TaRh2Cu (space group Fm-3m)
functional: r²SCAN
real part of the dielectric function at 633 nm: 5.1
imaginary part of the dielectric function at 633 nm: 12

Li5PuSe4 (space group Immm)
functional: r²SCAN
magnetic moment: 0.00 Bohr magnetons per atom

MoCo2Zn (space group P4/mmm)
functional: r²SCAN + spin-orbit coupling
local orbital moment on Co for spin quantisation along the c axis: 0.073 μ_B
orbital moment of Co for a-axis magnetisation: 0.070 μ_B

sulfohalite (Na6(SO4)2ClF)
functional: r²SCAN
⟨V_Bader⟩(Na): 8.6 Å3
⟨V_Bader⟩(S): 3.6 Å3
⟨V_Bader⟩(Cl): 39.2 Å3
⟨V_Bader⟩(O): 17.7 Å3
⟨V_Bader⟩(F): 13.2 Å3

MgCuIn (space group P-62m)
functional: r²SCAN
⟨q_Bader⟩(Mg): 1.56 e
⟨q_Bader⟩(Cu): -1.00 e
⟨q_Bader⟩(In): -0.56 e

YS2Br2 (space group P-1)
functional: r²SCAN+rVV10 shifted to the HSE06 gap
calculated excess of the optical onset over the energy gap: 0.05 eV
direct absorption onset at α = 10 μm⁻¹: 3.21 eV
optical absorption coefficient for vertical transitions at a wavelength of 589 nm: 0.00 per μm
ideal solar cell efficiency for a 0.5 μm thick absorber with direct absorption only: 8.4 %

Zr4CS (space group C2/m)
functional: r²SCAN
remark: elastically unstable
single-crystal elastic constant C11: 235 GPa
single-crystal elastic constant C12: 40.6 GPa
single-crystal elastic constant C13: 74.8 GPa
single-crystal elastic constant C22: 245 GPa
single-crystal elastic constant C23: 80.0 GPa
single-crystal elastic constant C33: 189 GPa

KCeIn2Br6 (space group R3)
functional: r²SCAN+U
μ0M: 0.029 T

Sc8CuSe3 (space group Pm)
functional: r²SCAN
magnetic moment: 0.04 Bohr magnetons per atom

Y3HfFe8 (space group R3m)
functional: r²SCAN
B0: 113 GPa

TlNiAu2O6 (space group C2/c)
functional: r²SCAN+U
Au 5d PDOS per atom integrated over occupied states: 8.7
normalized first moment of the occupied Au 5d projected density of states about the VBM: -4.20 eV
O 2p PDOS per atom integrated over occupied states: 4.9
normalized first moment of the occupied O 2p projected density of states about the VBM: -3.49 eV

IrGaSn3 (space group C2/m)
functional: r²SCAN
B0: 87 GPa

FeIr (space group I41/amd)
functional: r²SCAN
unscreened plasma energy of the conduction electrons: 3.98 eV
−ε1/ε2 at 633 nm: 0.12
solar absorptance αs (opaque): 32 %
daylight transmittance of a 10 nm film: 9 %
mean interband ε″ (800–2500 nm): 58

V2Co9Zn (space group P4/mmm)
functional: r²SCAN
σ_abs/V for a small spherical nanoparticle in water at λ = 400–700 nm: 8.9 μm²/μm³
σ_abs/V for a small spherical nanoparticle in water at λ = 700–1350 nm: 2.8 μm²/μm³

Mg4B6O13 (space group I-43m)
functional: r²SCAN
size of the B NMR quadrupolar coupling CQ: 0.144 MHz
highest NQR transition frequency for B: 0.072 MHz

Mg3Ga2Se6 (space group R3)
functional: r²SCAN+rVV10 shifted to the HSE06 gap
refractive index in the long-wavelength limit: 2.30
ε∞: 5.30
n at 589 nm: 2.45
optical birefringence (λ → ∞): 0.014
589 nm birefringence: 0.022
direct absorption onset at α = 1 μm⁻¹: 2.66 eV

NaPuWO4(SO4) (space group I-4)
functional: r²SCAN
enthalpy of formation: -2.38 eV atom⁻¹

Sr3MnHf2O9 (space group P-3m1)
functional: r²SCAN+U
rigidity modulus: 110 GPa
Young's modulus (Y): 274 GPa
Poisson ratio: 0.24
mass density: 7.06 g/cm^3
modulus of hydrostatic compression: 177 GPa
universal elastic anisotropy (AU): 0.18

CaNbO3 (space group P-1)
functional: r²SCAN
single-crystal elastic constant C45: 4.0 GPa
single-crystal elastic constant C46: 11.8 GPa
single-crystal elastic constant C56: 8.6 GPa

Sc6Pt5Ga (space group P2/m)
functional: r²SCAN
hyperbolic window width: 0.00 eV
mean interband ε″ (800–2500 nm): 30

Rb2ReOCl5 (space group I4mm)
functional: r²SCAN+rVV10
Cl 3p PDOS per atom integrated over occupied states: 5.5
normalized first moment of the occupied Cl 3p projected density of states about the VBM: -3.40 eV

MgAgIn14 (space group P4/mmm)
functional: r²SCAN
minimum Ag–In interatomic distance: 3.19 Å
nearest-neighbour spacing d(In–In): 3.21 Å
minimum Mg–In interatomic distance: 3.23 Å

Sc2Co2Si2C (space group C2/m)
functional: r²SCAN
volume per atom: 13.5 Å³/atom

La4PtSn (space group P21/m)
functional: r²SCAN
La 5d PDOS per atom integrated over occupied states: 2.1
centroid of the occupied La 5d PDOS (EF = 0): -1.63 eV
La 4f PDOS per atom integrated over occupied states: 0.1
centroid of the occupied La 4f PDOS (EF = 0): -1.62 eV
Pt 5d PDOS per atom integrated over occupied states: 8.8
centroid of the occupied Pt 5d PDOS (EF = 0): -3.75 eV

LaCu2AlS4 (space group I222)
functional: r²SCAN shifted to the HSE06 gap
calculated excess of the optical onset over the energy gap: 0.54 eV
direct absorption onset at α = 10 μm⁻¹: 2.42 eV
optical absorption coefficient for vertical transitions at a wavelength of 589 nm: 2.9 per μm
ideal solar cell efficiency for a 0.5 μm thick absorber with direct absorption only: 20.1 %

C2H8Ag2ClN5O3S2 (space group P-1)
functional: r²SCAN+rVV10 shifted to the HSE06 gap
n(589 nm) at 30° from the b axis: 1.73
refractive index at 589 nm at 48° to the c axis: 2.00
index of refraction at 35° to the a-axis for a wavelength of 589 nm: 2.01

MgRuIr2Ga4 (space group R-3m)
functional: r²SCAN
volume per atom: 14.2 Å³/atom

BaBe13 (space group Fm-3c)
functional: r²SCAN
unscreened plasma energy of the conduction electrons: 2.62 eV
lowest plasmon frequency: 14.68 eV
solar absorptance αs (opaque): 47 %
daylight transmittance of a 10 nm film: 30 %
mean interband ε″ (800–2500 nm): 34

BaSr2O3 (space group P-3m1)
functional: GW (G0W0@r²SCAN)
calculated bandgap: 4.84 eV

K2LiPdF6 (space group I4/mmm)
functional: r²SCAN
in-plane (ab) electron effective mass: 3.1 m0
c-axis electron effective mass: 5.3 m0

Y2RhPdGa4 (space group Amm2)
functional: r²SCAN
Rh-site Vzz: -4.39 ×10²¹ V/m²
Rh-site field-gradient asymmetry parameter: 0.85
Pd-site Vzz: 5.06 ×10²¹ V/m²
Pd-site field-gradient asymmetry parameter: 0.72
size of the Pd NMR quadrupolar coupling CQ: 80.8 MHz
highest NQR transition frequency for Pd: 22.4 MHz

TlPbRhF6 (space group P-31c)
functional: r²SCAN
conduction-band effective mass: 3.60 m0